TiSi2 (Cmcm), C trapped at a vacancy of Si, lowest in energy of the symmetry-distinct Si sites
functional: r²SCAN
remark: not checked against measurements
log₁₀ cv for 50% C trapping at 100 °C (cv in vacancies per host atom): -16.8
log₁₀ cv for 50% C trapping at 400 °C (cv in vacancies per host atom): -9.8
log₁₀ cv for 50% C trapping at 800 °C (cv in vacancies per host atom): -6.5

TaSi2 (P6222), C trapped at a vacancy of Si
functional: PBEsol on rescaled r2SCAN geometries
remark: not checked against measurements
log₁₀ cv for 50% C trapping at 100 °C (cv in vacancies per host atom): -32.4
log₁₀ cv for 50% C trapping at 400 °C (cv in vacancies per host atom): -18.7
log₁₀ cv for 50% C trapping at 800 °C (cv in vacancies per host atom): -12.3